Calculated properties

crystal; symmetry; functional; result
Al2 Hf1 P2 Se2; P-3m1; r2SCAN; "G 19 GPa; E 46 GPa"
Au1 Hf1 N1 Ta1; P-3m1; r2SCAN; total magnetic moment per atom 0.00 μ_B/atom
C1 Ge7 In8 O28; Cm; r2SCAN; V/N 12.5 A^3/atom
Ti4Fe7Si; P-3m1; r2SCAN; total magnetic moment per atom 0.93 μ_B/atom
C6H8O2N2S; P-1; HSE06; computed energy band gap 3.70 eV
Cu1 In15 O24; R-3; HSE06; computed energy band gap 2.59 eV
Cu2 O15 Si7; P21; r2SCAN; "theoretical density 3.10 g cm⁻³; E_coh 6.13 eV atom⁻¹"
Ge1 Sc1 Te3; P-31m; r2SCAN; "G 12 GPa; E 30 GPa"